Within r²SCAN+rVV10, tricarbonyl(trimethylenemethane)ruthenium adsorbed on a full inhibitor layer of phenylphosphonic acid (bound by PhPO3H2 → PC6H6O3* + ½ H2; 4.5 per nm²) on bare TiN(100) (1.78 nm² cell) (remark: not checked against measurements; its electronic state is in doubt) is found to have an E_ads of the molecule (negative = bound) of -0.41 eV.

Within optB88-vdW//r²SCAN+rVV10, H2 adsorbed on amorphous HfO₂ (6.7 OH/nm²) after the reaction Ru(dmbd)(CO)₃ → Ru(dmbd)(CO)₂* + CO (simulation cell cross-section 1.19 nm²) (remark: not checked against measurements; one patch of a glass that a learned potential made; the precursor's own reaction is doubtful) is found to have an E_ads of the molecule (negative = bound) of -0.14 eV.

Within ωB97M-V//r²SCAN+rVV10, bis(cyclopentadienyl)nickel adsorbed on a full inhibitor layer of (dimethylamino)trimethylsilane (bound by SiMe3(NMe2) + H* → SiC3H9* + C2H7N; 2.8 per nm²), less one molecule per cell, on non-crystalline SiO₂ with 4.1 surface OH groups per square nanometer (simulation cell cross-section 1.45 nm²) (remark: not checked against measurements; one patch of a glass that a learned potential made; the slab has a lower form) is found to have an E_ads of the molecule (negative = bound) of -0.77 eV.

Within r²SCAN+rVV10, bis(ethylcyclopentadienyl)ruthenium adsorbed on a full inhibitor layer of butanethiol (bound by BuSH → C4H9S* + ½ H2; 5.9 per nm²) on pristine Cu(100) (simulation cell cross-section 1.01 nm²) (remark: not checked against measurements; crowded by its periodic images) is found to have an E_ads of the molecule (negative = bound) of -0.70 eV.

Bis(cyclopentadienyl)dimethylhafnium adsorbed on a full inhibitor layer of bis(dimethylamino)dimethylsilane (bound by SiMe2(NMe2)2 → SiC6H17N2* + ½ H2; 1.9 per nm²) on bare Ru(0001) (1.57 nm² cell) was studied in rev-vdW-DF2//r²SCAN+rVV10 (remark: not checked against measurements), where its E_ads of the molecule (negative = bound) equals -0.57 eV.

Within r²SCAN+rVV10, tricarbonyl(cycloheptatriene)molybdenum adsorbed on a full inhibitor layer of butanal (bound by butanal → C4H7O* + ½ H2; 4.0 per nm²), less one molecule per cell, on pristine W(110) (simulation cell cross-section 1.48 nm²) (remark: not checked against measurements; the adsorbed molecule has taken so much charge that it has all but reacted; the inhibitors move aside, over an unknown barrier) is found to have an E_ads of the molecule (negative = bound) of -3.20 eV.